First-principles data

formula & symmetry & case & method & remark & result \\
\hline
Au-In-Sn compound AuIn$_3$Sn$_4$ & C2/m & - & PBE & - & formation energy 0.0 eV per atom \\
HfTi$_3$Si$_8$ (hafnium titanium silicide) & C222 & biaxially strained by +2% in the (001) plane, cell otherwise fixed & PBE & - & density of states within about 0.4 eV of the Fermi level 0.356 states/eV per atom \\
PbSiGe2 & P-4m2 & - & SCAN & doubtful & density of states within about 0.2 eV of the Fermi level 0.067 states/eV per atom \\
Hf2ZrTiN4 & Cmmm & - & PBEsol & - & lattice constant a 6.280 Å; lattice constant b 8.884 Å; lattice constant c 3.147 Å; density 10.44 g/cm³; mean distance to the nearest neighbour 2.197 Å; shortest distance from N to its first shell of neighbours 2.170 Å \\
CdZnO$_2$ (cadmium zinc oxide) & P$\bar{4}$m2 & biaxially strained by +2.4% in the (001) plane, cell otherwise fixed & HSE06 & - & theoretical band gap 1.4 eV \\
tungsten trisulphide & Pm$\bar{3}$m & biaxially strained by +2.4% in the (111) plane, cell otherwise fixed & r2SCAN & - & energy relative to the unstrained cell 18.80 meV/atom; mean in-plane stress, positive in tension 4.819 GPa \\
Sc$_3$InN$_4$ (scandium indium nitride) & C2/m & (001)-plane biaxial strain: +1% & SevenNet-0 (machine-learned potential) & - & volume 12 Å³ per atom \\
Si2GeSn & P3m1 & at 4 GPa & PBE & - & lowest optical phonon at the zone centre (negative if imaginary) 44.06 cm⁻¹ \\
In4GeTe7 & P-3m1 & - & vdW-DF-cx & doubtful: it includes the strain energy of another functional's geometry & formation energy -0.2 eV per atom \\
Ir-Cu compound IrCu & P$\bar{6}$m2 & biaxially strained by +2.25% in the (0001) plane, cell otherwise fixed & PBEsol & - & density of states within about 0.2 eV of the Fermi level 1.293 states/eV per atom; mean Fermi velocity 2.778 10⁵ m/s; energy relative to the unstrained cell 26.12 meV/atom; mean in-plane stress, positive in tension 13.48 GPa \\
InGaAs$_2$ (indium gallium arsenide) & R3m & (0001)-plane biaxial strain: -4.5% & PET-OMAD-S+D3(BJ) (machine-learned potential) & - & volume 23 Å³ per atom \\
Tl2Ga2SeTe3 & Cmcm & - & PBEsol & - & formation energy -0.4 eV per atom \\